| crystal | space group | system | functional | remark | result |
|---|---|---|---|---|---|
| Ti₃TaIn₂ | P4/mmm, no. 123 | - | r²SCAN | - | ρab (phonon-limited, 300 K) 25.86 μΩ cm; c-axis resistivity due to electron-phonon scattering at 300 K 260.2 μΩ cm; e-ph coupling constant 0.245; electronic MFP λe (T = 300 K) 6.408 nm |
| Mg₂NbPd₃ | P4/mmm, no. 123 | - | r²SCAN | - | ρab (phonon-limited, 300 K) 16.23 μΩ cm; c-axis resistivity due to electron-phonon scattering at 300 K 12.98 μΩ cm; electronic MFP λe (T = 300 K) 11.32 nm |
| Ti₂ZnNi₃Al₂ | P4̄m2, no. 115 | - | r²SCAN | - | ρab (phonon-limited, 300 K) 53.51 μΩ cm; c-axis resistivity due to electron-phonon scattering at 300 K 52.70 μΩ cm; e-ph coupling constant 0.593; electronic MFP λe (T = 300 K) 2.788 nm |
| MgScHf | P3m1 | - | r²SCAN | doubtful | ρab (phonon-limited, 300 K) 107.1 μΩ cm; c-axis resistivity due to electron-phonon scattering at 300 K 335.7 μΩ cm; e-ph coupling constant 0.437; electronic MFP λe (T = 300 K) 2.108 nm |
| LaYH₄ | P4/mmm, no. 123 | 1 + 1 superlattice | r²SCAN | - | ρab (phonon-limited, 300 K) 24.79 μΩ cm; c-axis resistivity due to electron-phonon scattering at 300 K 24.42 μΩ cm; e-ph coupling constant 0.358; electronic MFP λe (T = 300 K) 8.705 nm |
| Hf₂GeN | P6₃/mmc, no. 194 | - | r²SCAN | - | ρab (phonon-limited, 300 K) 15.50 μΩ cm; c-axis resistivity due to electron-phonon scattering at 300 K 35.96 μΩ cm; e-ph coupling constant 0.581; electronic MFP λe (T = 300 K) 6.002 nm |
| Sc₂PdSi₂ | P4/mbm, no. 127 | - | r²SCAN | - | ρab (phonon-limited, 300 K) 62.93 μΩ cm; c-axis resistivity due to electron-phonon scattering at 300 K 31.38 μΩ cm; e-ph coupling constant 0.344; electronic MFP λe (T = 300 K) 4.899 nm |
| Zr₂Ni₄ZnAl | P3̄m1, no. 164 | - | r²SCAN | - | ρab (phonon-limited, 300 K) 24.24 μΩ cm; c-axis resistivity due to electron-phonon scattering at 300 K 27.02 μΩ cm; e-ph coupling constant 0.441; electronic MFP λe (T = 300 K) 4.640 nm |